DFT results

| formula | symmetry | system | theory | result |
|---|---|---|---|---|
| hcp Ru | P63/mmc | neutral H interstitial, 36-atom cell, from the pure elements | DFT (PBEsol) | formation energy 0.15 eV |
| Cd3S2Se | Cc, #9 | - | HSEsol | theoretical smallest direct gap 1.801 eV |